First-principles data

Task: estimate the r2SCAN+rVV10 result for the reaction B(C2H5)3(g) + NH2* → NH(B(C2H5)2)* + C2H6(g) (exchange with a surface group; the two bonds swap partners) at a surface Al atom on (10-10) face of AlN, otherwise bare (a neighbouring N bears H, 1.23 nm² cell).
Answer: length of the new B-N bond in the product 1.40 Å

Q: What does r2SCAN+rVV10 give for the reaction N-H* + BCl3 → N-BCl2* + HCl (first ligand exchange) on TiN(111), with a full layer of NH in the places of the next N (0.93 nm² cell)?
A: The length of the new B-N bond in the product is 1.37 Å.